- DyNi₂Al₃ (space group P6/mmm): DFT (PBE) unit-cell edge length a 9.007 angstrom, unit-cell parameter c 4.065 angstrom; vs measured: a = 8.92, c = 3.936 Å (HoNi2.6Ga2.4 type)